Computed values

We ran GGA-PBEsol on trigonal Ga2Ni3Ge (#164) and found that its density of states N(E) averaged over approximately E_F ± 0.2 eV is 0.343 states/eV per atom, its Voigt–Reuss–Hill shear modulus is 39.70 GPa, its Young's modulus (Voigt–Reuss–Hill average) is 110.5 GPa, its elastic stiffness c11 is 236.3 GPa, its elastic stiffness c12 is 143.5 GPa and its elastic stiffness c13 is 127.2 GPa.

We ran HSE on orthorhombic Ga2Co3Ge (#65) and found that its density of states N(E) averaged over approximately E_F ± 0.2 eV is 0.278 states/eV per atom, its spin polarization near the Fermi level is -4.56 % and its highest spin magnetic moment among all atomic sites is 1.032 μ_B.

We ran AM05 on tetragonal CoHf5 (#123) and found that its density of states N(E) averaged over approximately E_F ± 0.2 eV is 1.031 states/eV per atom.

We ran TPSS on TaZr2SiC4 (P3m1) (at 4.5 GPa) and found that its density of states N(E) averaged over approximately E_F ± 0.2 eV is 0.437 states/eV per atom.

We ran r²SCAN-L on HfNb3P4 (Pm-3m) (remark: doubtful) and found that its density of states N(E) averaged over approximately E_F ± 0.2 eV is 0.794 states/eV per atom.

When rhombohedral Ir2Nb3V3 (#155) is calculated with r²SCAN+rVV10 (remark: doubtful: the average over energy may be far from the value at the Fermi level itself, and can even change the other way), the density of states N(E) averaged over approximately E_F ± 0.2 eV is 0.596 states/eV per atom.

When orthorhombic Pd2Nb5Hf (#71) is calculated with OFR2, the density of states N(E) averaged over approximately E_F ± 0.2 eV is 1.029 states/eV per atom.

When Ti3Pd5 (P4/mmm) (+0.8% biaxial strain in the (110) plane) is calculated with GGA-PBEsol, the density of states N(E) averaged over approximately E_F ± 0.2 eV is 0.687 states/eV per atom, the strain energy per atom is 2.072 meV/atom and the mean in-plane normal stress in the tension-positive convention is 2.610 GPa.

We ran vdW-DF2 on cubic Cu3Li (#221) (strained +1.2% in shear between [110] and [001]) and found that its density of states N(E) averaged over approximately E_F ± 0.2 eV is 0.361 states/eV per atom, its strain energy per atom is 0.263 meV/atom and its σ_shear is 0.500 GPa.

When tetragonal PtIrTi4 (#123) is calculated with r²SCAN, the density of states N(E) averaged over approximately E_F ± 0.2 eV is 0.487 states/eV per atom, the directionally averaged bare plasma frequency is 4.372 eV, the unscreened plasma energy in the basal plane is 4.775 eV, the c-axis unscreened plasma energy is 3.425 eV, the ⟨ρλ⟩ (orientational average) is 12.82 10⁻¹⁶ Ω m² and the product of resistivity and electron mean free path in the ab plane is 10.94 10⁻¹⁶ Ω m².

When cubic AgCuSrBa (#216) is calculated with GGA-PBEsol, the density of states N(E) averaged over approximately E_F ± 0.2 eV is 0.759 states/eV per atom, the average electron speed at the Fermi level is 4.815 10⁵ m/s, the Voigt–Reuss–Hill shear modulus is 15.25 GPa, the Young's modulus (Voigt–Reuss–Hill average) is 39.24 GPa, the elastic stiffness c11 is 49.94 GPa and the elastic stiffness c12 is 20.94 GPa.

When rhombohedral ZnV2N (#166) is calculated with r²SCAN, the density of states N(E) averaged over approximately E_F ± 0.2 eV is 0.585 states/eV per atom, the average electron speed at the Fermi level is 3.254 10⁵ m/s, the directionally averaged bare plasma frequency is 4.136 eV, the unscreened plasma energy in the basal plane is 3.955 eV, the c-axis unscreened plasma energy is 4.478 eV and the ⟨ρλ⟩ (orientational average) is 11.46 10⁻¹⁶ Ω m².

We ran PBEsol+D3(BJ) on CaGa3 (Pm-3m) and found that its density of states N(E) averaged over approximately E_F ± 0.2 eV is 0.355 states/eV per atom and its average electron speed at the Fermi level is 9.893 10⁵ m/s.

When tetragonal AgPtTi2 (#123) is calculated with MS-PBEl, the density of states N(E) averaged over approximately E_F ± 0.2 eV is 1.202 states/eV per atom and the average electron speed at the Fermi level is 3.669 10⁵ m/s.

When W2SiGe (Pmmm) (on the lattice of Ti2SiGe) is calculated with HSE, the density of states N(E) averaged over approximately E_F ± 0.2 eV is 0.577 states/eV per atom and the average electron speed at the Fermi level is 6.348 10⁵ m/s.

When alpha-Pd3Nb (under biaxial strain of -1.5% in the (110) plane, other dimensions fixed) is calculated with r²SCAN-L, the density of states N(E) averaged over approximately E_F ± 0.2 eV is 0.489 states/eV per atom, the average electron speed at the Fermi level is 4.495 10⁵ m/s, the strain energy per atom is 10.77 meV/atom and the mean in-plane normal stress in the tension-positive convention is -7.639 GPa.

When orthorhombic Mo2SiGe3 (#38) is calculated with r²SCAN, the density of states N(E) averaged over approximately E_F ± 0.2 eV is 0.113 states/eV per atom, the directionally averaged bare plasma frequency is 2.083 eV and the ⟨ρλ⟩ (orientational average) is 64.54 10⁻¹⁶ Ω m².

Measurements on unstrained Mn3Ge (D0_22, I4/mmm) find an ordered moment of 3.4 μB (for Mn, 298 K, composition Mn3.4Ge, site I). We ran r²SCAN on tetragonal Mn3Ge (#139) (under biaxial strain of +1% in the (100) plane, other dimensions fixed) (remark: not the ground state) and found that its density of states N(E) averaged over approximately E_F ± 0.2 eV is 0.625 states/eV per atom, its average electron speed at the Fermi level is 3.606 10⁵ m/s, its spin polarization near the Fermi level is -10.28 %, its highest spin magnetic moment among all atomic sites is 3.388 μ_B, its strain energy per atom is 54.01 meV/atom and its mean in-plane normal stress in the tension-positive convention is -11.52 GPa.

When tetragonal Zn2LaSb (#123) is calculated with HSE12s, the density of states N(E) averaged over approximately E_F ± 0.2 eV is 0.331 states/eV per atom and the average electron speed at the Fermi level is 7.330 10⁵ m/s.

We ran LDA (VWN) on Pt7Sn (Fm-3m) and found that its density of states N(E) averaged over approximately E_F ± 0.2 eV is 1.125 states/eV per atom.

We ran r²SCAN+SOC on trigonal WVP2 (#164) and found that its density of states N(E) averaged over approximately E_F ± 0.2 eV is 0.442 states/eV per atom and its average electron speed at the Fermi level is 4.074 10⁵ m/s.

When 2H-NbS2 (P63/mmc) (-2.4% biaxial strain in the (0001) plane) is calculated with r²SCAN+D3(BJ), the density of states N(E) averaged over approximately E_F ± 0.2 eV is 0.803 states/eV per atom, the strain energy per atom is 18.14 meV/atom and the mean in-plane normal stress in the tension-positive convention is -6.726 GPa.

When orthorhombic NbRuCN (#38) is calculated with r²SCAN+SOC, the density of states N(E) averaged over approximately E_F ± 0.2 eV is 0.488 states/eV per atom.

We ran r²SCAN on NiAgCu3 (Imm2) and found that its density of states N(E) averaged over approximately E_F ± 0.2 eV is 0.417 states/eV per atom.